Sc2SnTe4 (R-3m) (elements: metals) was studied in r²SCAN, where its minimum site-exchange energy of two unlike atoms equals 0.20 eV.